* Ba2PrSbO6 (Fm-3m), +0.8% biaxial strain in the (110) plane: SevenNet-l3i5 (machine-learned potential) total energy per atom referenced to zero strain 1.344 meV per atom, average in-plane normal stress (+ tensile, − compressive) 1.609 GPa
* cubic perovskite PbTiO₃, P = 8 GPa: GGA-PBE lowest zone-center optical phonon frequency (negative if imaginary) -135.9 cm⁻¹
* Nb₂ZrO₆ (Immm), (001) plane strained biaxially by -1.5%: GGA-PBE lattice parameter a 3.515 angstrom, lattice constant b 4.937 angstrom, cell length c 10.82 angstrom, ρ_calc 6.598 g/cm³, mean nearest-neighbour (NN) spacing 2.153 angstrom, minimum first-shell coordination distance d_min of O 2.144 angstrom
* Ti (P6/mmm): GGA-PBEsol total density of states (TDOS) at EF 0.912 states/eV per atom
* cubic Si₃N₄, (001) plane strained biaxially by -0.5%: GGA-PBEsol total energy per atom referenced to zero strain 0.799 meV per atom, average in-plane normal stress (+ tensile, − compressive) -3.036 GPa
* CdZn5S5Se (P3m1), -1% biaxial strain in the (11-20) plane: PBE+D3 total energy per atom referenced to zero strain 1.600 meV per atom, average in-plane normal stress (+ tensile, − compressive) -1.241 GPa
* Hf₃TiO₈ (C222): r2SCAN meta-GGA lattice parameter a 5.553 angstrom, lattice constant b 10.29 angstrom, cell length c 5.559 angstrom, ρ_calc 7.440 g/cm³, mean nearest-neighbour (NN) spacing 2.004 angstrom
* Ni2Ge (P63/mmc): MACE-MPA-0 (machine-learned potential) formation energy -0.28 eV per atom [experiment: Ni2Ge (Pnma): formation enthalpy -110.1 kJ/mol]